First-principles data

compound & symmetry & case & method & remark & result \\
\hline
α-SnO & P4/nmm & - & vdW-DF-C09 & - & N(E) within ~0.2 eV of E$_{F}$ 0.033 states/eV per atom \\
L12 ScIr3 & Pm-3m & (111) surface, 9.0 Å film & PBEsol & - & N(E) within ~0.2 eV of E$_{F}$ 1.000 states/eV per atom \\
(001)-oriented AgAl surface & I4$_{1}$/amd & film thickness 10.5 Å & PBE & doubtful & N(E) within ~0.2 eV of E$_{F}$ 0.391 states/eV per atom \\
LiAg$_{3}$ & I4/mmm & - & LDA & - & N(E) within ~0.2 eV of E$_{F}$ 0.285 states/eV per atom; ⟨v$_{F}$⟩ 10.88 10⁵ m/s \\
(010)-oriented CoPtAl$_{2}$ surface & Pmc2$_{1}$ & film thickness 5.2 Å & LDA & - & N(E) within ~0.2 eV of E$_{F}$ 0.655 states/eV per atom \\
(001)-oriented rutile RuO$_{2}$ surface & - & film thickness 4.6 Å & r2SCAN+rVV10 & - & N(E) within ~0.2 eV of E$_{F}$ 0.551 states/eV per atom \\
(001)-oriented Li$_{2}$Pt$_{3}$B surface & P4$_{3}$32 & film thickness 5.1 Å & BLYP & - & N(E) within ~0.2 eV of E$_{F}$ 0.314 states/eV per atom \\
CsCl-type RuSi & Pm-3m & (110) surface, 12.3 Å film & optB88-vdW & - & N(E) within ~0.2 eV of E$_{F}$ 0.302 states/eV per atom \\
Sc2Ni2Sn & P4/mbm & - & r2SCAN & - & N(E) within ~0.2 eV of E$_{F}$ 0.602 states/eV per atom \\
rock-salt HfN & Fm-3m & (001) surface, 4.5 Å film & RPBE & - & N(E) within ~0.2 eV of E$_{F}$ 0.431 states/eV per atom \\
(110)-oriented Fe$_{3}$CoB$_{2}$ surface & Fmm2 & film thickness 5.4 Å & r2SCAN & - & N(E) within ~0.2 eV of E$_{F}$ 0.564 states/eV per atom; spin polarisation in the vicinity of the Fermi level -39.64 %; largest on-site spin moment 2.870 μ_B \\
(110)-oriented CsCl-type RuAl surface & - & film thickness 4.2 Å & PBEsol & - & N(E) within ~0.2 eV of E$_{F}$ 1.594 states/eV per atom \\
Mn$_{3}$Ir & P6$_{3}$/mmc & - & PBE & - & N(E) within ~0.2 eV of E$_{F}$ 1.108 states/eV per atom \\
(110)-oriented FePtNi$_{2}$ surface & Pmmm & film thickness 6.2 Å & LDA & doubtful & N(E) within ~0.2 eV of E$_{F}$ 1.215 states/eV per atom \\
Ag$_{2}$CuSn & Pmn2$_{1}$ & - & LDA & - & N(E) within ~0.2 eV of E$_{F}$ 0.260 states/eV per atom \\
(311)-oriented gamma-Ni surface & - & film thickness 11.4 Å & LDA & - & N(E) within ~0.2 eV of E$_{F}$ 1.720 states/eV per atom; spin polarisation in the vicinity of the Fermi level -77.72 %; largest on-site spin moment 0.691 μ_B \\
(11$\bar{2}$0)-oriented CSi$_{3}$ surface & R3m & film thickness 9.9 Å & PBEsol & - & N(E) within ~0.2 eV of E$_{F}$ 0.308 states/eV per atom \\
CoNiB2 & Amm2 & - & WC & - & N(E) within ~0.2 eV of E$_{F}$ 0.525 states/eV per atom; ⟨v$_{F}$⟩ 3.234 10⁵ m/s \\
Ta & Im$\bar{3}$m & - & PBEsol & - & N(E) within ~0.2 eV of E$_{F}$ 1.306 states/eV per atom; ⟨v$_{F}$⟩ 6.119 10⁵ m/s \\
(100)-oriented RuIr$_{6}$ surface & C2/m & film thickness 12.7 Å & PBE & - & N(E) within ~0.2 eV of E$_{F}$ 1.148 states/eV per atom \\
Zr2CS MAX phase & P63/mmc & (11-20) surface, 5.1 Å film & LDA & - & N(E) within ~0.2 eV of E$_{F}$ 0.477 states/eV per atom \\
(11$\bar{2}$0)-oriented YAuGe surface & P6$_{3}$mc & film thickness 6.7 Å & PBE & - & N(E) within ~0.2 eV of E$_{F}$ 0.623 states/eV per atom \\
(100)-oriented Ni$_{2}$MnGa surface & I4/mmm & film thickness 5.7 Å & PBE & - & N(E) within ~0.2 eV of E$_{F}$ 0.663 states/eV per atom; spin polarisation in the vicinity of the Fermi level -31.79 %; largest on-site spin moment 3.785 μ_B \\
CsZr2As2 & I4/mmm & (100) surface, 4.5 Å film & PBEsol & - & N(E) within ~0.2 eV of E$_{F}$ 1.310 states/eV per atom \\